DFT results

| Formula | System | Functional | Remark | Isotropic ¹¹⁵In hyperfine coupling a [MHz] | Axial ¹¹⁵In hyperfine coupling b (A∥ = a + 2b) [MHz] |
|---|---|---|---|---|---|
| c-indium(III) oxide | defect pair of a N dopant on an O site and a Ga dopant on an In site (N_O–Ga_In), charge +3, spin 1, on the In site with 6 O at a mean 2.19 Å, about C1 symmetry, nucleus: In with 6 O at 2.09 to 2.44 Å, 3.3 Å from the atom with the most spin | HSE | the ground state is unsure; the isotropic part lacks core polarization | 12.4 | 3.11 |